Ti₆Ge₅ in Ibam
functional: r²SCAN
3d-projected electron count per Ti site in the occupied bands: 3.0
DOS-weighted average of E − E_F over occupied Ti 3d states: -1.78 eV
4s-projected electron count per Ge site in the occupied bands: 1.4
DOS-weighted average of E − E_F over occupied Ge 4s states: -9.06 eV
4p-projected electron count per Ge site in the occupied bands: 3.1
DOS-weighted average of E − E_F over occupied Ge 4p states: -3.19 eV

MgVO(AsO₄) in P2₁2₁2₁
functional: r²SCAN
3d-projected electron count per V site in the occupied bands: 3.2
VBM-referenced center of mass of the occupied V 3d partial DOS: -2.50 eV
4s-projected electron count per As site in the occupied bands: 0.5
VBM-referenced center of mass of the occupied As 4s partial DOS: -11.41 eV
4p-projected electron count per As site in the occupied bands: 1.2
VBM-referenced center of mass of the occupied As 4p partial DOS: -7.79 eV

CsAgTiO₃ in C2/c
functional: r²SCAN
2p-projected electron count per O site in the occupied bands: 5.0
VBM-referenced center of mass of the occupied O 2p partial DOS: -2.64 eV

SrCaCu₄ in Immm
functional: r²SCAN
3d-projected electron count per Cu site in the occupied bands: 9.9
DOS-weighted average of E − E_F over occupied Cu 3d states: -2.98 eV